Simulation summary

HSE12s predicts that Sb substituting for S (next to 2 Te and 1 Zr) in a sheet of ZrTeS4 (1 in 48) (remark: doubtful: the cells may differ in a second way, such as a distortion that only some of them made, so their differences needn't come from the stated change) has a theoretical widest band gap in the vicinity of the Fermi level of 1.235 eV and a theoretical energy of the lowest unoccupied state relative to the highest occupied state of 0.548 eV.
PET-OMat-S (machine-learned potential) gives Ni substituting for Cu in NbCo2Cu (space group Fm-3m) (1 in 8) a substitution energy E_sub of 0.0 eV.
HSE06 gives BeCu₃Se₂Te₂ (space group C2) a theoretical energy band gap of 0.0 eV.
optB88-vdW gives the (11-20) surface of Mg4PtSi2 (space group R-3m) (11.0 Å film) a density of states N(E) averaged over approximately EF ± 0.2 eV of 0.440 states/eV per atom.
vdW-DF-C09 gives RhPd₄Pt₄ (space group Cm) (remark: doubtful: it includes the strain energy of another functional's geometry) a mixing energy relative to RhPt₈ and RhPd₈ in the I4/mmm structure of -21.15 meV per atom.
PBEsol predicts that Mn₄FeAl₅(101) surface (space group P4/mmm) (film thickness 11.0 Å) has a density of states N(E) averaged over approximately EF ± 0.2 eV of 0.724 states/eV per atom, a spin polarization around the Fermi energy of -28.82 % and a largest atomic spin magnetic moment of 3.605 Bohr magnetons.
MS-PBEl predicts that Sn substituting for Mg (next to 4 Mg and 4 Zr) in Mg2ZrRh (space group F-43m) (1 in 16) has a density of states N(E) averaged over approximately EF ± 0.4 eV of 0.743 states/eV per atom.
PBEsol gives the neutral Mg vacancy (V_Mg) (site 4 of 7) in Mg₁₄YSn (space group Amm2) (cell size N_atoms = 32) a density of states N(E) averaged over approximately EF ± 0.4 eV of 0.459 states/eV per atom.
r2SCAN predicts that Ti₂V₄W₃(112̄0) surface (space group P3̄m1) (film thickness 8.7 Å) (remark: doubtful: a missing or small moment may come from starting with too little spin, or none) has a surface energy γ of 2.7 J m-2.
LDA predicts that a neutral Sn-on-Se antisite (site 2 of 2) in a sheet of Sn3S2Se4 (27-atom cell) (remark: doubtful) has an electron affinity (EA) of 5.1 eV.
HSE06 gives Fe incorporated on the W sublattice (Fe_W) in α-tungsten(VI) oxide (space group P4/nmm) (12.5% Fe substitution) (remark: doubtful: the moment doesn't fit the electron count, so bands are partly filled on this k-mesh) a theoretical widest band gap in the vicinity of the Fermi level of 1.137 eV, a theoretical energy of the lowest unoccupied state relative to the highest occupied state of 0.000 eV, a M_tot per cell of 3.5 Bohr magnetons and a largest atomic spin magnetic moment of 1.986 Bohr magnetons. Experiment gives WO3 (P21/c) a band gap of 2.8 eV (n-type).
BEEF-vdW predicts that Au incorporated on the Pd sublattice (Au_Pd) (next to 1 In, 6 Pd and 7 Ti) in Ti₂Pd₃In (space group P3̄m1) (site fraction 1/18) has a density of states N(E) averaged over approximately EF ± 0.4 eV of 1.028 states/eV per atom.